When Al1 As1 Ga3 Sb3 (space group Pm) is calculated with DFT-HSE06 (remark: doubtful: it includes the strain energy of another functional's geometry), the energy of mixing from Ga3AlAs4 and Ga3AlSb4 in the Pm structure is 33.81 meV/atom.